{"compound": "Mn2Pt2Ni7", "space_group": "C2/m", "method": "PBEsol+DMFT", "largest long-lived d-shell local moment in the paramagnetic state [μB]": 3.397, "largest unscreened (instantaneous) d-shell local moment [μB]": 3.590}
{"compound": "Ir₆CoSi₇", "space_group": "P4/mmm", "method": "r²SCAN", "ΔH_f [eV per atom]": -0.30}